crystal; space group; system; method; result
Mn2Fe4CoNi4Pd; Pmm2; -; HSE; total magnetic moment per atom 2.02 μB/atom
ordered Cd0.6Zn0.4S0.4Te0.6(100); Imm2; 8.6 Å film; HSE; electron affinity 3.65 eV